Computed values

formula  system  functional  fractional contribution of the defect's hydrogen atom to the kinetic energy of the mode  angle between the c axis and the displacement of the defect H atom [°]
GaN  H-Sn pair (H_i–Sn_Ga), charge 0, Cs symmetry, local vibrational mode: the 2nd highest of 3  r2SCAN  0.94  89
4H-SiC  H-N pair (H_i–N_C), 4H polytype, charge 0, Cs symmetry, local vibrational mode: the 3rd highest of 4  r2SCAN  0.94  26